Computed values

HF2⁻-induced splitting of the Si–N bond of the water-solvated silicon nitride cluster Si(NH2)3-NH2, no further explicit waters, etchant at 1 mol/L, associative path by r²SCAN-D4/SMD//B3LYP-D4 (remark: this method missed its lab check; the change with temperature is unreliable; with so few waters the barrier may be far off; ωB97M-V's Si-N barriers are far below those from measured etch rates) => log10 of the Eyring rate per bond in s⁻¹ (80 °C, 1 mol/L of etchant) 2.0